Calculated properties

## cubic rhodium [Fm-3m], (111) cleavage with Pt replacing Rh atoms at the fracture plane, Pt coverage 4.0 atoms nm⁻² or 1 per 4 primitive 1×1 cells, no net cell charge, cleavage through a 2.19 Å interlayer gap
r²SCAN results
remark: this method missed its lab check; r2SCAN probably overstates the clean faces' magnetism
change in relaxed cleavage energy per platinum atom (energy of segregation from the crystal to the cleaved surface, negative means embrittlement): -0.37 eV
relative change in relaxed cleavage energy compared with the pristine crystal: -5.2 %